At the HSE06, of the electrons alone, at long wavelengths level, F6 Li2 Sn1 (space group P3̄1m) shows a refractive index anisotropy (Δn) of 0.004 and a refractive index n of 1.450. According to r²SCAN, LiMgPdIn (space group F-43m) has a theoretical density of 6.19 g/cc, a decomposition energy (negative if stable) of -26 meV/atom, an E_coh of 3.02 eV per atom and a N(EF) of 0.31 per eV per atom. According to r²SCAN, Ca1 Ge1 Mg4 Sn2 (space group P4/mmm) has a theoretical density of 3.74 g/cc, a decomposition energy (negative if stable) of 55 meV/atom, an E_coh of 2.79 eV per atom and a N(EF) of 0.21 per eV per atom. At the HSE06, on the structure from r²SCAN, of the electrons alone, at long wavelengths level, BiInO3 (space group R3c) shows a Δn (HSE06) of 0.068 and a n_HSE06 of 2.240. According to PBEsol, Na6As (space group R-3m) has a magnetization M of 0.00 μB per atom. According to the Bethe-Salpeter equation (on r²SCAN's bands, from G0W0's gap), B3 Cd2 O9 Ta1 (space group C2/c) (gap: G0W0) has a calculated lowest dipole-allowed excitonic transition energy (using the G_0W_0 gap) of 4.69 eV. At the time-dependent LDA level, C15 ZrFe2 (space group Fd-3m) shows a main peak position of the TDDFT energy-loss function of 19.9 eV. According to r²SCAN+rVV10, Be1 Cs2 S4 Si1 (space group C2) has a theoretical density of 3.21 g/cc, a decomposition energy (negative if stable) of -19 meV/atom and an E_coh of 4.16 eV per atom. At the r²SCAN, of the electrons alone, at long wavelengths level, La1 Na1 S2 (space group R3̄m) shows a refractive index anisotropy (Δn) of 0.248 and a refractive index n of 2.191. According to r²SCAN, YAlBr6 (space group R3) has a formation energy of -1.68 eV per atom. At the r²SCAN+rVV10 level, KPt2Po3 (space group R-3m) shows a theoretical density of 9.43 g/cc, a decomposition energy (negative if stable) of 26 meV/atom, an E_coh of 3.85 eV per atom and a N(EF) of 0.02 per eV per atom. At the r²SCAN+rVV10 level, fluorite CdF2 (space group Fm-3m) shows a theoretical density of 6.47 g/cc, a decomposition energy (negative if stable) of -869 meV/atom and an E_coh of 3.56 eV per atom. Experimentally, it has a density of 6.33 g/cm³ (298 K) and a cohesive energy of 3.32 eV per atom (heats of formation).